First-principles data

Within RPBE//rev-vdW-DF2, the (CH₃)₂NNH₂ adsorbate on Ru(0001) precovered with acetylacetonate (acac) at an areal density of 2.5 nm⁻² (1.59 nm² cell, acac: acetylacetonate) (remark: the same calculation in rev-vdW-DF2 missed its lab check on clean surfaces) is found to have an adsorption energy (negative if bound) of 0.06 eV. Within rev-vdW-DF2//r2SCAN+rVV10, the reaction 1/2 H2(g) → H(surface) on initially bare cubic TaN(100), after adsorbing 15.6 H per nm² (0.77 nm² cell) (remark: not checked against measurements; a rebuilt layer, which a real surface needn't reach; r2SCAN+rVV10's magnetism here may be an artefact; the slab may be too thin; the starting surface has a lower form) is found to have a mean reaction energy (from zero up to this coverage) of -0.32 eV and a mean reaction energy (from 10.4 per nm² up to this coverage) of -0.47 eV. Within HSE06 on r2SCAN geometries, Cu on Ga's site at the Ga core of the Lomer edge dislocation in GaAs (space group F-43m) (Burgers vector 1/2⟨110⟩, line along ⟨110⟩, glide plane (001), core structure: 5/7 ring, one defect per 16.0 Å of line) (remark: not checked against measurements; includes the potential of a charged line, which depends on the cell; the crystal between the cell's cores is strongly sheared) is found to have a transition level above the bulk valence band (+2/-1, at the core) of 0.40 eV. polar orthorhombic (Pca21) HfO2 with Gd on 6.25% of the cation sites and compensating vacancies on 1.56% of the O sites (clamped to the polar phase's (111) plane at 0% biaxial strain, in its own lowest orientation, one quasi-random Hf30Gd2O63 cell) was studied in r2SCAN+rVV10, where its volume per cation site equals 33.58 Å³ and its mean in-plane stress (positive if tensile) equals 0.2 GPa. an additional Ar atom in a-Ta₂N (averaged over supercells, no ZPE correction) was studied in r2SCAN meta-GGA (remark: not checked against measurements; the chain of hops may not join up in DFT; leaves out a cell with no converged saddle; for H in metallic glasses such barriers are mostly above the measured ones; a learned potential made the glass), where its activation energy of permeation (per atom, from Ar gas) equals 9.18 eV. Within r2SCAN on r2SCAN+rVV10 geometries, a C atom (in a molecule with no bond to the surface; bonded to 3 H and Hf) of intact adsorbed Hf(MeCp)2Me(OMe) on (101) face of alpha-cristobalite SiO₂ with 2.4 O-bound trimethylsilyl groups and 2.4 OH groups per square nanometre (adsorbate coverage of 0.61 per nm²) (remark: one of several forms of this termination) is found to have a Bader charge of C (ground state) of -0.38 e, a Bader charge of C (with the core hole, counting its charge) of -1.21 e and an adsorbate's gain of Bader electrons with the core hole (which overstates the charge transfer) of 0.04. A scandium substitutional on zirconium next to a chlorine substitutional on oxygen (Sc_Zr–Cl_O) in monoclinic zirconia (charge -1, spin 1/2, on the O site with 3 Zr at a mean 2.09 Å, about C1 symmetry, nucleus: Zr with 7 O at 2.05 to 2.30 Å, 3.29 Å from the atom with the most spin) was studied in HSE06 hybrid DFT, where its net spin on the atom (in its Voronoi cell) equals 0.026 electrons, its net s spin on the atom (in its PAW sphere) equals 0.002 electrons and its net d spin on the atom (in its PAW sphere) equals 0.017 electrons. near-interfacial O_i defect in an a-HfO₂/a-InGa₃Zn₂O₈ stack (a-InGa₃Zn₂O₈, 1.0 Å from interface 2, neighbours 1 Hf + 1 In + 2 O at q = +2, 2 Hf + 1 In at q = -2) was studied in HSE06 hybrid DFT (remark: one site in one model; not converged with the cell's size; this method missed its lab check), where its effective correlation energy U (charge +1) equals 0.86 eV. Within HSE06 on r2SCAN geometries, As-site Si in the core of the 30° As-core Shockley partial in aluminum arsenide (space group #216) (Burgers vector 1/6⟨112⟩, line along ⟨110⟩, glide plane (111), core structure: glide set, with its core atoms paired along the line, one defect per 16.1 Å of line) (remark: the same calculation in r2SCAN missed its lab check in Si; includes the potential of a charged line, which depends on the cell) is found to have a binding energy to the dislocation (positive if they attract, charge -1) of 0.89 eV. Within ωB97X-D3(BJ), the product complex of the gas-phase protolysis WH2Cp2 + PH3 → WH2(PH2)Cp + CpH (2S+1 = 1) is found to have a H-C distance (bond that the reaction forms) of 1.10 Å and a H-C Mayer bond order (bond that the reaction forms) of 0.94. rock-salt CaO with 2 Ba for Ca in 16 formula units (one quasi-random cell, stress-free, space group Fmmm) was studied in DFT-LDA (remark: not checked against measurements), where its calculated band gap equals 2.88 eV. Within HSE06 on r2SCAN geometries, an O atom (bonded to 2 Ga and 1 Zn; 3.20 Å from the defect) at an O vacancy holding one H (charge +1; as H on metal; the missing O was bonded to 2 Ga and 1 Zn; nearest metals Zn at 1.9 Å, Ga at 2.0 Å, Ga at 2.5 Å, Ga at 3.1 Å and Ga at 3.2 Å) in non-crystalline Ga-Zn oxide of metal composition Ga:Zn = 2:1 (remark: such values missed their lab check; a learned potential made the glass; the sign means little, as η is near 1) is found to have a quadrupole coupling C_Q of ¹⁷O of 5.21 MHz. Within ωB97M-V/SMD//B3LYP-D4 with no outer waters, aqueous [La(C2HO4)(H2O)7]²⁺ (capped square antiprismatic, singlet, ligand bound by 2 carboxyl O, protonated at carboxyl O; ligand, in any protonation state: oxalate) is found to have a HOMO energy of -10.440 eV, a LUMO energy (may be a diffuse state) of 0.284 eV, a continuum solvation energy of -998.9 kJ/mol and a dipole moment (about the center of mass) of 20.67 D. Within HSE06 on r2SCAN+rVV10 geometries, (Na, B) co-doped layered hexagonal ZnO with 4.17% Na and 4.17% B on the cation sites, layers held flat (σ = 0, single SQS configuration, Zn₄₄Na₂B₂O₄₈) (remark: this method missed its lab check) is found to have a calculated band gap (counting any defect levels) of 2.65 eV. Within transition-state theory on PBEsol with r2SCAN+rVV10's prefactor, a single Au adatom at an A step (with a square microfacet) of Re(0001) (remark: the same calculation in r2SCAN+rVV10 missed its lab check on barriers) is found to have a rate per path of descending the step by a hop (25 °C) of 3.5e+08 s⁻¹, a rate per path of descending the step by a hop (100 °C) of 1.8e+09 s⁻¹, a rate per path of descending the step by a hop (250 °C) of 1.2e+10 s⁻¹ and a rate per path of descending the step by a hop (400 °C) of 3.3e+10 s⁻¹. the entrance-channel complex of the gas-phase WOCl₄ + GeH₃ → WOCl₃ + GeH₃Cl abstraction (doublet spin state) was studied in PW6B95-D3(BJ)//ωB97X-D3(BJ) (remark: not checked against measurements; strong spin-orbit coupling is left out), where its enthalpy at 298 K relative to the separated reactants equals -31.8 kJ/mol. Within PBEsol on HSE06 geometries, Rh on Ga's site in wurtzite GaN (space group P63mc) (charge 0, spin 1, about C3v symmetry, nucleus: Ga with 4 N at 1.94 to 1.96 Å, 3.15 Å from the atom with the most spin, mean of 3 alike) (remark: the isotropic part lacks core polarization) is found to have an isotropic ⁶⁹Ga hyperfine coupling a of -11.9 MHz and an axial ⁶⁹Ga hyperfine coupling b (A∥ = a + 2b) of 0.58 MHz. Within r2SCAN+rVV10, the reaction Ge-Se + H2O → Ge-OH + H-Se of one molecule with one Ge-Se bond in GeSe in non-crystalline form (in the product structure for one 2.52 Å bond of the attacked GeSe3 unit, selected for low transition-state energy, the leaving Se bridging 2 Ge at an angle of 89°) (remark: a learned potential made the glass; the attacked bond doesn't fully break) is found to have a distance from the attacked Ge to the leaving Se of 3.00 Å, a distance from the attacked Ge to the molecule's O of 1.86 Å, a distance from the molecule's O to the transferred H of 4.19 Å and a distance from the leaving Se to the transferred H of 1.49 Å. A fluorine substitutional on oxygen (F_O) in rutile (titanium dioxide) (total magnetic moment 0 μB for q = +1 and 1 μB for q = 0) was studied in HSE06 hybrid DFT (remark: depends on the cell's size; the host also self-traps holes; from an extrapolated curve; such barriers missed their lab check, and real ones can be far lower), where its Marcus capture barrier (hole capture at charge 0) equals 1.15 eV. Mg on Ga's site with added H near the interface of pseudomorphic Al0.25Ga0.75N on GaN(0001) (3.7 Å deep in GaN, interface 1, Ga-face (0001) GaN/Al₀.₂₅Ga₀.₇₅N) was studied in HISS (remark: one site in one model; shallow levels aren't counted), where its stable charge across the gap of GaN equals 0.00 e. Within TASK on r2SCAN geometries, InAs (space group F-43m) doped with 5.6×10²⁰ cm⁻³ Mn occupying 3.12% of the In sublattice (neutral dopant repeated periodically, cell clamped at the dopant-free r2SCAN+rVV10 lattice, SO coupling ignored) (remark: not checked against measurements) is found to have a Fermi level below the valence band edge of 0.143 eV and a Fermi level below the conduction band edge of 0.860 eV. nitrogen substituting for oxygen together with added hydrogen near the amorphous Al₂O₃/amorphous InGaZnO₄ interface (d_int = 2.7 Å (in a-InGaZnO₄, from interface #2)) was studied in HISS (remark: one site in one model; the defect moves or rebonds away from this site; an unsure charge correction; includes a wider rearrangement of the stack; not checked against measurements), where its binding energy (positive if bound) relative to a free H atom (charge +4 before and after) equals 3.05 eV. Within PBEsol on HSE06 geometries, a zinc substitutional on lanthanum (Zn_La) in hexagonal lanthanum oxide (charge -2, spin 1/2, about Cs symmetry, nucleus: La with 7 O at 2.34 to 2.76 Å, 6.16 Å from the atom with the most spin) (remark: this charge is never the stable one) is found to have a net spin on the atom (in its Voronoi cell) of 0.004 electrons. gas-phase ligand exchange between NbH₃Cl₂ and SiH₄ to form NbH₄Cl and SiH₃Cl was studied in ωB97M-V//ωB97X-D3(BJ) (remark: not checked against measurements), where its reaction enthalpy at 298 K equals 120.5 kJ/mol, its Gibbs energy of reaction at 100 °C and 1 bar equals 111.9 kJ/mol, its Gibbs energy of reaction at 200 °C and 1 bar equals 109.3 kJ/mol, its Gibbs energy of reaction at 300 °C and 1 bar equals 106.7 kJ/mol and its Gibbs energy of reaction at 400 °C and 1 bar equals 104.0 kJ/mol. Within r2SCAN meta-GGA, H at the Σ3 (112)[1-10] symmetric tilt grain boundary in fcc Al (interstitial, 5.12 solute atoms per nm²) (remark: the solute changed the boundary's structure) is found to have a shortest H-Al distance of 1.77 Å and an expansion normal to the boundary, relative to the clean one of 0.01 Å. Within PBEsol on HSE06 geometries, a vanadium substitutional on silicon next to an arsenic substitutional on silicon in 4H-silicon carbide (4H polytype, charge +1, spin 1/2, on the hexagonal site of Si and the quasi-cubic site of Si, about Cs symmetry, nucleus: As with 4 C at 1.91 to 1.93 Å, part of the defect, 3.17 Å from the atom with the most spin) is found to have a quadrupole coupling eQVzz/h of ⁷⁵As of -10.6 MHz and a net spin on the atom (in its Voronoi cell) of 0.021 electrons. Within HSE06 on r2SCAN geometries, an In atom (bonded to 5 O; 2.20 Å from the defect) at an O vacancy (charge +2; the missing O was bonded to 1 In and 2 Zn; nearest metals Zn at 2.2 Å, In at 2.2 Å, Zn at 2.2 Å, Zn at 2.5 Å and Zn at 2.8 Å) in amorphous In-Zn oxide (In:Zn = 1:3) (remark: such values missed their lab check, which had only other elements; a learned potential made the glass) is found to have a quadrupole coupling C_Q of ¹¹⁵In of -234 MHz. Substitutional indium next to substitutional carbon (In_Si–C_Si) in silicon (spin-1/2 center with charge 0, near-Cs symmetry) was studied in r2SCAN on HSE06 geometries (remark: the cell is far too small for this state), where its net spin on all the C atoms equals 0.01 electrons, its net spin on all the In atoms equals 0.04 electrons and its net spin on all the Si atoms equals 0.95 electrons. A nitrogen monovacancy next to a silicon substitutional on boron (V_N–Si_B) in boron nitride (space group #216) (charge -1, spin 1/2, about C1 symmetry, nucleus: B with 4 N at 1.55 to 1.57 Å, 2.48 Å from the atom with the most spin) was studied in HSE06 hybrid DFT, where its quadrupole coupling eQVzz/h of ¹¹B equals -0.13 MHz, its net spin on the atom (in its Voronoi cell) equals 0.015 electrons, its net s spin on the atom (in its PAW sphere) equals 0.003 electrons and its net p spin on the atom (in its PAW sphere) equals 0.010 electrons. Within HSE06 (relaxed in HSE06), interstitial Cl in amorphous In-Zn oxide (In:Zn = 2:1) (at a site where it rests at charge -1 as a chloride ion, with Cl bonded to Zn at 2.40 Å, In at 2.62 Å, In at 2.68 Å, Fermi level at the conduction band minimum, against ½Cl2) (remark: a learned potential made the glass; not checked against measurements; one site in one model; includes a lasting rearrangement of the glass) is found to have a formation energy (charge -1) of -0.39 eV. An oxygen interstitial next to a titanium substitutional on gallium (Oᵢ–Ti_Ga) in beta-gallium oxide (space group #12) (charge state -1, at the Ga site coordinated by 6 O at 1.94–2.07 Å) was studied in r2SCAN meta-GGA, where its Bader charge of O (one atom 1.0 Å from the defect's centre) equals -1.19 e, its Bader charge of O (mean over 2 atoms 1.9 Å from the defect's centre) equals -1.24 e, its Bader charge of O (one atom 2.3 Å from the defect's centre) equals -1.30 e, its Bader charge of Ga (mean over 2 atoms 2.3 Å from the defect's centre) equals 1.95 e, its Bader charge of O (one atom 2.5 Å from the defect's centre) equals -1.28 e and its Bader charge of O (one atom 2.8 Å from the defect's centre) equals -1.31 e. Within LDA on r2SCAN+rVV10 geometries, a free-standing (111) film of 6 cation layers cut from polar orthorhombic (Pca21) ZrO2 (polar axis c, with 1 × (OH⁻ added on the positive face and H⁺ added on the negative face), doped with 2 Al for Zr and 1 O vacancy per 46 Å² cell, dopants in the outermost cation layer at the polarization's negative face) (remark: the same calculation in r2SCAN+rVV10 missed its lab check; includes a lasting rearrangement of the host) is found to have a segregation energy from the film's middle (negative if favorable) of -0.548 eV per Al.